{"formula": "CH2CNCH adsorbed on Al-terminated RuAl(100)", "xc": "rev-vdW-DF2", "shortest bond from adsorbate C to surface Al [Å]": 2.03, "C-H bond length within the adsorbate [Å]": 1.10, "C-N bond length within the adsorbate [Å]": 1.28, "C-C bond length within the adsorbate [Å]": 1.46}
{"formula": "isolated Cu adatom on Cu(111) with 0.25 ML of Si substituted into the surface layer", "xc": "r2SCAN+rVV10", "remark": "this method missed its lab check on metal adatoms; the added element's arrangement is assumed", "adsorption energy from the free atom (negative if bound) [eV]": -3.078}
{"formula": "the gas-phase dissociative ionization e⁻ + V(NEtMe)2 → V(NEtMe) + NEtMe⁺ (rearranged) + 2 e⁻", "xc": "PBE0-D3(BJ)//ωB97X-D3(BJ)", "remark": "not checked against measurements", "thermochemical threshold energy at 0 K [eV]": 8.35}
{"formula": "hexagonal wurtzite AlN with 2.08% anion-site P doping", "case": "monodomain state, Al₄₈PN₄₇ cell at its equilibrium lattice parameters", "xc": "r2SCAN+rVV10", "remark": "not checked against measurements", "elastic constant C11 [GPa]": 397, "elastic constant C12 [GPa]": 138, "elastic constant C13 [GPa]": 105, "elastic constant C33 [GPa]": 375, "elastic constant C44 [GPa]": 119}